PBEsol ΔSCF on r2SCAN+rVV10 geometries predicts that a surface Hf atom (bonded to 6 O, and to Cl of the adsorbate; 3.3 Å below the adsorbate-free surface's top heavy atom) beside intact adsorbed GaCl3 on a-HfO2 with OH coverage of 6.7 nm⁻² (coverage 0.84 per nm²) (remark: its lab check passed, but had no case like this; one small patch, and a learned potential made the glass; a bond of the surface opens; less sure for a transition metal in a compound) has a Hf 4f7/2 chemical shift referenced to the substrate's own Hf 4f7/2 line of 0.28 eV.